First-principles data

CsReN₂S [No. 57] | DFT (r2SCAN) | shear modulus G 9 GPa | Young's modulus 23 GPa